Formula	System	Theory	Remark	Mean tilt of the tails from the surface normal [degrees]
Al(111) (clean surface)	ordered monolayer of the thiol C11H22S (R-SH → RS* + ½ H2, R = undec-10-enyl), 4.15 molecules/nm², 2 per cell	rev-vdW-DF2	this kind of calculation missed its lab check; such tilts were far too large	42.5